α-cristobalite SiO2(101) with 4.9 Si-H per nm², reaction Si-H* + HfCp(NMe2)3 → Si-NMe2* + HfH(C5H5)(NMe2)2 (HfCp(NMe2)3 = (cyclopentadienyl)tris(dimethylamido)hafnium), 1.63 nm² cell, gas at 10 Pa by transition-state theory on rev-vdW-DF2//r²SCAN+rVV10 (remark: this method missed its lab check on sticking probabilities) -> kB T² d ln k/dT for the reaction from the adsorbed state at 250 °C 0.84 eV, common logarithm of the forward reaction rate coefficient (per second, from the adsorbed state) at 250 °C 2.5, log10(k_−1/s⁻¹) for the reverse step at 250 °C 11.3, log10 of the reactive sticking coefficient at 250 °C -12.1
clean W(110), reaction LaCp3 → C15H14La* + H* (by C-H scission; LaCp3 = tris(cyclopentadienyl)lanthanum) at a full inhibitor layer of aniline (bound by aniline → C6H6N* + ½ H2; 2.7 per nm²), supercell area 1.48 nm², p_gas = 10 Pa by transition-state theory on rev-vdW-DF2//r²SCAN+rVV10 (remark: not checked against measurements; an unconfirmed saddle; the inhibitors move aside, over an unknown barrier; with estimated vibrations) -> kB T² d ln k/dT for the reaction from the adsorbed state at 250 °C 1.30 eV, common logarithm of the forward reaction rate coefficient (per second, from the adsorbed state) at 250 °C 0.6, log10(k_−1/s⁻¹) for the reverse step at 250 °C 6.2, log10 of the reactive sticking coefficient at 250 °C -8.0
amorphous MoO3 with 4.1 OH per nm² (a model of molybdenum's native oxide), reaction C6H11* + H2 → C6H12 + H* at a full inhibitor layer of 3-hexyne (bound by hexyne + H* → C6H11*; 2.7 per nm²), 1.46 nm² cell, gas at 10 Pa by transition-state theory on rev-vdW-DF2//r²SCAN+rVV10 (remark: r2SCAN+rVV10 missed its lab check on layers' densities and losses; one patch of a glass that a learned potential made) -> kB T² d ln k/dT for the reaction from the adsorbed state at 250 °C 1.73 eV, common logarithm of the forward reaction rate coefficient (per second, from the adsorbed state) at 250 °C -4.4, log10 of the reactive sticking coefficient at 250 °C -18.2
clean Cu(111), reaction [C8H17O3P]H* + RuO4 → [C8H17O3P]RuO3(OH)* at a full inhibitor layer of octylphosphonic acid (bound by OctPO3H2 → PC8H18O3* + ½ H2; 5.4 per nm²), less one molecule per cell,, supercell area 1.48 nm², p_gas = 10 Pa by transition-state theory on optB88-vdW//r²SCAN+rVV10 (remark: not checked against measurements; from a constrained structure, not a true saddle; the rate leaves out the wait in a deeper state, so may be far too fast; the reference layer relaxed to a lower form; the top may be a constrained point on the way into the layer; with estimated vibrations) -> kB T² d ln k/dT for the reaction from the adsorbed state at 250 °C 0.47 eV, common logarithm of the forward reaction rate coefficient (per second, from the adsorbed state) at 250 °C 7.5, log10(k_−1/s⁻¹) for the reverse step at 250 °C -2.4, log10 of the reactive sticking coefficient at 250 °C -3.5
clean Ru(0001), reaction Ru(EtCp)2 → C14H17Ru* + H* (by C-H scission; Ru(EtCp)2 = bis(ethylcyclopentadienyl)ruthenium) at a full inhibitor layer of butylsilane (bound by SiH3(nBu) → SiC4H10* + H2; 6.3 per nm²), less one molecule per cell,, supercell area 1.57 nm², p_gas = 10 Pa by transition-state theory on r²SCAN+rVV10 (remark: not checked against measurements; from a constrained structure, not a true saddle; the reference layer relaxed to a lower form; with estimated vibrations) -> kB T² d ln k/dT for the reaction from the adsorbed state at 250 °C 4.48 eV, log10 of the forward prefactor in s⁻¹ at 250 °C, with the adsorbed state as the initial state 12.8, common logarithm of the forward reaction rate coefficient (per second, from the adsorbed state) at 250 °C -30.3, log10 of the reactive sticking coefficient at 250 °C -43.5
a-HfO2 (F coverage: 6.7 nm⁻²), reaction Ru(tmm)(CO)3 → Ru(tmm)(CO)2* + CO (Ru(tmm)(CO)3 = tricarbonyl(trimethylenemethane)ruthenium) at a full inhibitor layer of aniline (bound by aniline → aniline*; 3.3 per nm²), supercell area 1.19 nm², p_gas = 10 Pa by transition-state theory on r²SCAN+rVV10 (remark: not checked against measurements; from a constrained structure, not a true saddle; one patch of a glass that a learned potential made; the slab has a lower form; with estimated vibrations) -> kB T² d ln k/dT for the reaction from the adsorbed state at 250 °C 2.51 eV, log10 of the forward prefactor in s⁻¹ at 250 °C, with the adsorbed state as the initial state 12.7, common logarithm of the forward reaction rate coefficient (per second, from the adsorbed state) at 250 °C -11.5, log10(k_−1/s⁻¹) for the reverse step at 250 °C 7.1, log10 of the reactive sticking coefficient at 250 °C -24.2
bare TiN(100), reaction C2H3O2* + H2 → AcOH + H* at a full inhibitor layer of acetic acid (bound by AcOH → C2H3O2* + ½ H2; 5.6 per nm²), 1.78 nm² cell, gas at 10 Pa by transition-state theory on optB88-vdW//r²SCAN+rVV10 (remark: r2SCAN+rVV10 missed its lab check on layers' densities and losses; a lower path may exist; the saddle may be that of another motion; the top comes before the co-reactant splits) -> kB T² d ln k/dT for the reaction from the adsorbed state at 250 °C 1.25 eV, common logarithm of the forward reaction rate coefficient (per second, from the adsorbed state) at 250 °C -0.1, log10 of the reactive sticking coefficient at 250 °C -26.2
β-Si3N4(0001) with Si-H and NH surface densities of 6.0 and 6.0 nm⁻², reaction Si-H* + MoF6 → Si-F* + MoHF5, supercell area 1.50 nm², p_gas = 10 Pa by transition-state theory on rev-vdW-DF2//r²SCAN+rVV10 (remark: this method missed its lab check on sticking probabilities; includes a rearrangement of the surface; the adsorbed molecule has a nearly broken bond) -> kB T² d ln k/dT for the reaction from the adsorbed state at 250 °C 1.56 eV, common logarithm of the forward reaction rate coefficient (per second, from the adsorbed state) at 250 °C -3.6
bare Mo(110), reaction InCp → In* + C5H5* (InCp = (cyclopentadienyl)indium) at a full inhibitor layer of (dimethylamino)trimethylsilane (bound by SiMe3(NMe2) → SiC5H14N* + ½ H2; 2.0 per nm²), less one molecule per cell,, 1.54 nm² cell, gas at 10 Pa by transition-state theory on r²SCAN+rVV10 (remark: not checked against measurements; with estimated vibrations) -> kB T² d ln k/dT for the reaction from the adsorbed state at 250 °C 0.42 eV, log10 of the forward prefactor in s⁻¹ at 250 °C, with the adsorbed state as the initial state 13.1, common logarithm of the forward reaction rate coefficient (per second, from the adsorbed state) at 250 °C 9.1, log10(k_−1/s⁻¹) for the reverse step at 250 °C 4.4, log10 of the reactive sticking coefficient at 250 °C 0.0
Si0.5Ge0.5(100)-(2×1), with one H on each dimer atom, reaction Ge-H* + Ru(tmm)(CO)3 → Ge-Ru(CO)3(tmm·H)* (Ru(tmm)(CO)3 = tricarbonyl(trimethylenemethane)ruthenium), 1.22 nm² cell, gas at 10 Pa by transition-state theory on optB88-vdW//r²SCAN+rVV10 (remark: r2SCAN+rVV10 missed its lab check on sticking probabilities; a higher saddle may lie on the way; an unconfirmed saddle; from a constrained structure, not a true saddle; one random arrangement of the alloy) -> kB T² d ln k/dT for the reaction from the adsorbed state at 250 °C 1.36 eV, common logarithm of the forward reaction rate coefficient (per second, from the adsorbed state) at 250 °C 0.3, log10(k_−1/s⁻¹) for the reverse step at 250 °C -4.2, log10 of the reactive sticking coefficient at 250 °C -12.3
wurtzite CoO(0001) with 5.7 bridging OH per nm² (a model of cobalt's native oxide), reaction Ru(tmm)(CO)3 → C7H5O3Ru* + H* (by C-H scission, and then H2O leaves to the gas; Ru(tmm)(CO)3 = tricarbonyl(trimethylenemethane)ruthenium) at a full inhibitor layer of aniline (bound by aniline + OH* → C6H6N* + H2O; 3.6 per nm²), 1.40 nm² cell, gas at 10 Pa by transition-state theory on optB88-vdW//r²SCAN+rVV10 (remark: not checked against measurements; an upper limit; from a constrained structure, not a true saddle; this method nearly closes the oxide's gap; with estimated vibrations) -> kB T² d ln k/dT for the reaction from the adsorbed state at 250 °C 1.76 eV, common logarithm of the forward reaction rate coefficient (per second, from the adsorbed state) at 250 °C -4.0, log10 of the reactive sticking coefficient at 250 °C -14.8
amorphous WO3 with 4.1 OH·nm⁻² representing the native oxide on tungsten, following the surface reaction O-H* + MoCl5 → O-MoCl4* + HCl, reaction MoCl4* + H2 → MoHCl3* + HCl, supercell area 1.46 nm², p_gas = 10 Pa by transition-state theory on r²SCAN+rVV10 (remark: not checked against measurements; one patch of a glass that a learned potential made; the precursor's own reaction is doubtful) -> kB T² d ln k/dT for the reaction from the adsorbed state at 250 °C 0.94 eV, log10 of the forward prefactor in s⁻¹ at 250 °C, with the adsorbed state as the initial state 9.4, common logarithm of the forward reaction rate coefficient (per second, from the adsorbed state) at 250 °C 0.4, log10(k_−1/s⁻¹) for the reverse step at 250 °C 11.5, log10 of the reactive sticking coefficient at 250 °C -11.6
a-Al2O3 (7.2 OH/nm²), reaction O-H* + InCp → O-In* + CpH (InCp = (cyclopentadienyl)indium) at a full inhibitor layer of (dimethylamino)trimethylsilane (bound by SiMe3(NMe2) + H* → SiC3H9* + C2H7N; 2.7 per nm²), supercell area 1.11 nm², p_gas = 10 Pa by transition-state theory on r²SCAN+rVV10 (remark: not checked against measurements; one patch of a glass that a learned potential made; the slab has a lower form; with estimated vibrations) -> kB T² d ln k/dT for the reaction from the adsorbed state at 250 °C 0.83 eV, log10 of the forward prefactor in s⁻¹ at 250 °C, with the adsorbed state as the initial state 12.5, common logarithm of the forward reaction rate coefficient (per second, from the adsorbed state) at 250 °C 4.5, log10(k_−1/s⁻¹) for the reverse step at 250 °C 3.5, log10 of the reactive sticking coefficient at 250 °C -7.0
clean Pt(111), reaction [C4H9O3P]H* + MoCl5 → [C4H9O3P]MoCl4* + HCl at a full inhibitor layer of butylphosphonic acid (bound by BuPO3H2 → PC4H10O3* + ½ H2; 4.8 per nm²), supercell area 1.67 nm², p_gas = 10 Pa by transition-state theory on rev-vdW-DF2//r²SCAN+rVV10 (remark: not checked against measurements; from a constrained structure, not a true saddle; the products lie above the transition state; with estimated vibrations) -> kB T² d ln k/dT for the reaction from the adsorbed state at 400 °C 0.64 eV, common logarithm of the forward reaction rate coefficient (per second, from the adsorbed state) at 400 °C 8.4, log10 of the reactive sticking coefficient at 400 °C -6.4
Si(110), with one H on each top Si atom, reaction Ru(dmbd)(CO)3 → Ru(dmbd)(CO)2* + CO (Ru(dmbd)(CO)3 = tricarbonyl(2,3-dimethylbutadiene)ruthenium), 1.25 nm² cell, gas at 10 Pa by transition-state theory on HSE06-D3(BJ)//r²SCAN+rVV10 (remark: r2SCAN+rVV10 missed its lab check on sticking probabilities) -> kB T² d ln k/dT for the reaction from the adsorbed state at 250 °C 1.57 eV, common logarithm of the forward reaction rate coefficient (per second, from the adsorbed state) at 250 °C -1.8, log10(k_−1/s⁻¹) for the reverse step at 250 °C 6.6, log10 of the reactive sticking coefficient at 250 °C -15.3
disordered RuO2 layer on Ru(0001), with 3.8 OH per nm² (a model of ruthenium's native oxide), carrying the product of O-H* + MoOF4 → O-MoOF3* + HF, reaction MoOF3* + H2 → MoHOF2* + HF, supercell area 1.57 nm², p_gas = 10 Pa by transition-state theory on rev-vdW-DF2//r²SCAN+rVV10 (remark: not checked against measurements; its electronic state is in doubt; one patch of a glass that a learned potential made) -> kB T² d ln k/dT for the reaction from the adsorbed state at 250 °C 1.49 eV, common logarithm of the forward reaction rate coefficient (per second, from the adsorbed state) at 250 °C -4.3, log10(k_−1/s⁻¹) for the reverse step at 250 °C 8.3, log10 of the reactive sticking coefficient at 250 °C -17.1